Computed values

crystal  symmetry  system  theory  result
monoclinic MgTi₅N₆  C2/m  tin at the titanium position (site 1 of 3), 1 in 15  DFT (PBEsol)  substitution energy E_sub 6.3 eV
karrooite (MgTi2O5)  Cmcm  C substituting for O (next to 2 Mg and 2 Ti), 1 in 30  mBEEF  total magnetization of the cell 2 Bohr magnetons; maximum site-projected spin moment 0.762 Bohr magnetons
triclinic In₇GaPAs₇  P1  neutral indium monovacancy (site 3 of 7), 32-atom cell  HSE06 hybrid DFT  calculated energy gap between occupied and unoccupied states 0.000 eV
rhombohedral NiIn₂GeO₆  R3  -  r2SCAN meta-GGA  maximum site-projected spin moment 1.681 Bohr magnetons